Formula, Method, Remark, Enthalpy of reaction at 298 K [kJ/mol]
gas-phase reaction Mo(O)HBr3 → MoOBr2 + HBr, r²SCAN-D4//PBE0-D3(BJ), not checked against measurements, 100.0